Computed values

Q: What does r2SCAN ΔSCF on r2SCAN+rVV10 geometries give for a surface Si atom (bonded to 3 Si, and to O of the adsorbate; 0.3 Å below the adsorbate-free surface's top heavy atom) beside reacted WOCl4 (split into Cl2OW (on Si) and 2 × Cl (on Si)) on bare Si(100) in the p(2×2) buckled-dimer reconstruction (surface coverage 0.85 nm⁻²) (remark: its lab check passed, but had no case like this; other products may be lower)?
A: The core-level Si 2p3/2 binding energy (from the vacuum level of the adsorbate-free surface, calibrated to one measured line) is 105.50 eV, the core-level Si 2p3/2 binding-energy shift (relative to the substrate's own line) is 1.25 eV, the initial-state part of the Si 2p3/2 shift (relative to the substrate's own line) is 1.03 eV and the final-state (screening) part of the Si 2p3/2 shift (relative to the substrate's own line) is 0.22 eV.

Q: What does r2SCAN ΔSCF on r2SCAN+rVV10 geometries give for a Si atom (bonded to 2 N and 2 C) of intact adsorbed SiMe2(NMe2)2 on dried amorphous SiO2, with strained, exposed Si and 1.4 free OH per nm² (coverage 0.69 per nm²) (remark: its lab check passed, but had no case like this; one small patch, and a learned potential made the glass; the surface is metastable, as it has a lower form)?
A: The core-level Si 2p3/2 binding energy (from the vacuum level of the adsorbate-free surface, calibrated to one measured line) is 107.43 eV, the core-level Si 2p3/2 binding-energy shift (relative to the substrate's own line) is -1.38 eV, the initial-state part of the Si 2p3/2 shift (relative to the substrate's own line) is -0.89 eV and the final-state (screening) part of the Si 2p3/2 shift (relative to the substrate's own line) is -0.49 eV.

Q: What does RPBE ΔSCF on r2SCAN+rVV10 geometries give for a surface Si atom (bonded to 4 Ni and Si, and to Cl of the adsorbate; 0.1 Å above the adsorbate-free surface's top heavy atom) beside intact adsorbed MoOCl4 on bare NiSi(010), in the setting Pnma, whose b is the shortest axis (coverage 0.89 per nm²) (remark: its lab check passed, but had no case like this; the thin slab distorts; the surface is metastable, as it has a lower form; at best metastable, as a reacted form is lower)?
A: The core-level Si 2p3/2 binding energy (from the Fermi level, calibrated to one measured line) is 99.90 eV and the core-level Si 2p3/2 binding-energy shift (relative to the substrate's own line) is 0.23 eV.

Task: estimate the r2SCAN ΔSCF on r2SCAN+rVV10 geometries result for a Si atom (in CH3Cl2Si; bonded to C and 2 Cl, and to Co of the surface) of reacted SiMeCl3 (split into CH3Cl2Si (on Co and Si) and Cl (on Co and Si)) on adsorbate-free (111) surface of CoSi2 with Si/Co/Si as its top three atomic layers (surface coverage 0.91 nm⁻²) (remark: its lab check passed, but had no case like this; other products may be lower).
Answer: core-level Si 2p3/2 binding energy (from the Fermi level, calibrated to one measured line) 101.03 eV, core-level Si 2p3/2 binding-energy shift (relative to the substrate's own line) 1.64 eV, initial-state part of the Si 2p3/2 shift (relative to the substrate's own line) 1.00 eV and final-state (screening) part of the Si 2p3/2 shift (relative to the substrate's own line) 0.64 eV